First-principles data

Q: What does HSE06 on r2SCAN geometries give for a Zn atom (bonded to 4 O; to 5 O without the defect; 2.13 Å from the defect) at an O vacancy holding one H (charge -1; as H on metal; the missing O was bonded to 1 Ga and 2 Zn; nearest metals Ga at 1.7 Å, Zn at 1.9 Å, Zn at 2.1 Å, Ga at 3.2 Å and Ga at 3.6 Å) in InGaZnO$_4$ with an amorphous structure (remark: such values missed their lab check; a learned potential made the glass; it may ionize in a larger cell; metals trap two of the electrons, and in HSE06 such forms are almost never as stable as charge +1)?
A: The ⁶⁷Zn quadrupole coupling constant (C_Q) is 14.7 MHz.